crystal; case; method; remark; lowest segregation energy, referenced to a substitutional site in bulk RhAl (negative values favour segregation) [eV]
Cl substituting for Rh at the Σ3 (112)[11̄0] symmetric tilt grain boundary in RhAl with the CsCl structure; Γ = 1/0.87 atoms/nm²; r2SCAN meta-GGA; not checked against measurements; -1.69